Crystal & Case & Theory & Remark & Distance from the attacked Si to the leaving C [Å] & Distance from the attacked Si to the molecule's Cl [Å] & Distance from the molecule's Cl to the transferred H [Å] & Distance from the leaving C to the transferred H [Å] \\
\hline
hydrogenated amorphous silicon carbonitride (a-SiCN:H, 39 at.% H, Si36N22C28H54 cell) & reaction Si-C + HCl → Si-Cl + H-C of one molecule with one Si-C bond, before reaction, with the molecule adjacent to one 1.92 Å bond selected for low transition-state energy, the Si under attack bound to 2 N and 2 C, the leaving C to 1 H and 3 Si at 93°, 102° and 146° from the bond & r2SCAN+rVV10 & the glass is a bond-switching model & 1.93 & 4.06 & 1.29 & 2.72 \\